Simulation summary

PET-OMat-S (machine-learned potential) run on Ag3Sb [Pmmn], (100) surface plane, 9.8 Å film finished: γ_surf = 0.44 J/m^2
WC run on CaCd2As2 [P-3m1], (11-20) surface, 4.4 Å film (remark: doubtful: it includes the strain energy of another functional's geometry) finished: γ_surf = 0.73 J/m^2
PBEsol run on N3Ti2Zr [Immm], (001) surface plane, 18.4 Å film finished: γ_surf = 3.08 J/m^2
PBE run on ordered Mg0.5Zn0.5Se [P6_3mc], (10-10) surface plane, 10.8 Å film finished: γ_surf = 0.46 J/m^2